HSE06 gives tetragonal V4GaGe (P4/mmm, No. 123) a calculated energy band gap of 0.0 eV.